In0.0625Al0.9375P/GaP on GaP(001) by HSE06 with spin–orbit coupling → electron barrier from the first layer into the second 0.560 eV, hole barrier from the first layer into the second -0.491 eV, theoretical first layer's gap 2.15 eV, theoretical second layer's gap 2.22 eV